DFT results

crystal & case & method & remark & defect level (+2/+1) above E$_{V}$ of a-Si$_{3}$N$_{4}$ [eV] \\
\hline
an O vacancy near the interface of SiO2 on Si3N4 (model 2) & 4.2 Å into the amorphous SiO2 from interface 1, at a site bonded to 2 Si & HISS & one site in one model; a metastable level in HSE06; the same calculation in HSE06 missed its lab check & 1.62 \\